crystal & space group & functional & remark & result \\
\hline
La$_2$NiGe$_2$ & C2/m & r2SCAN & - & La-5d N(E$_F$) per eV per La atom 0.52; La-4f N(E$_F$) per eV per La atom 0.044; Ni-3d N(E$_F$) per eV per Ni atom 0.30; Ge-4s N(E$_F$) per eV per Ge atom 0.009; Ge-4p N(E$_F$) per eV per Ge atom 0.13 \\
Fr2BiCuBr6 & Fm-3m & HSE06 & - & calculated band gap 1.62 eV \\
Sr2MnCrN4 & Pmmn & r2SCAN & - & energy above the convex hull 73 meV/atom; cohesive energy E$_c$ 4.58 eV per atom; D$_{calc}$ 4.78 g/cm³ \\
BaPdAuGa$_2$ & P4/nmm & r2SCAN & metallic, and in good metals electrons carry most of the heat & ratio of bulk modulus to shear modulus 3.19; longitudinal speed of sound 3.35 km s⁻¹; v$_t$ 1.58 km s⁻¹; mean acoustic wave velocity 1.78 km s⁻¹; Debye temperature θ$_D$ 189 K; κ$_{min}$ 0.46 W/m·K \\
Sr$_2$La$_4$Bi$_3$O$_2$ & I4/mmm & r²SCAN+rVV10 & - & magnitude of e²qQ/h at the La site 61.8 MHz; highest-frequency La NQR line 13.1 MHz; electric field gradient (EFG) V$_{zz}$ at oxygen nuclei 0.48 ×10²¹ V/m²; quadrupole asymmetry parameter for oxygen 0.00; magnitude of e²qQ/h at the O site 0.296 MHz; highest-frequency O NQR line 0.089 MHz \\
Y$_2$FeIn$_8$ & P4/mmm & r2SCAN & - & mean net atomic charge of Y from Bader analysis 1.47 e; mean net atomic charge of Fe from Bader analysis -0.10 e; mean net atomic charge of In from Bader analysis -0.35 e \\
GdAgZnP$_2$ & P3m1 & r²SCAN shifted to the HSE06 gap & - & refractive index extrapolated to infinite wavelength 3.79; high-frequency dielectric constant 14.4; n(589 nm) 4.99; birefringence in the long-wavelength limit 0.024; birefringence value (Δn) at λ = 589 nm 0.228; E$_{onset}$ (direct absorption, α = 1/μm) 1.35 eV \\
Sc2TiGaN & P4/mmm & r2SCAN & - & Sc 3d PDOS per atom integrated over occupied states 1.8; Sc 3d-band center vs. E$_F$ (occupied states) -2.40 eV; Ti 3d PDOS per atom integrated over occupied states 2.7; Ti 3d-band center vs. E$_F$ (occupied states) -1.92 eV; Ga 4s PDOS per atom integrated over occupied states 1.2; Ga 4s-band center vs. E$_F$ (occupied states) -6.83 eV \\